DFT results

rhombohedral HfTi7C4N4 (space group R3m, no. 160), Bi substituting for Ti (Bi_{Ti}) (site 6 of 7), doped with 4.76% bismuth
functional: HSE06
average DOS within approximately ±0.4 eV of the Fermi level: 0.196 states/eV per atom